compound; symmetry; system; experimental value; theory; calculated VBM–CBM gap [eV]
W4Mo3; R3m; (11-20) surface, 11.1 Å film; -; DFT-HSE06; 0.00
Pt4AuSn; P21/m; (001) surface, 13.8 Å film; -; DFT-HSE06; 0.00
InGa3AlP5; Cm; (010) surface, 5.9 Å film; -; DFT-r2SCAN; 0.85
LiYF4; I41/a; -; band gap 10.48 eV; DFT (LDA); 7.72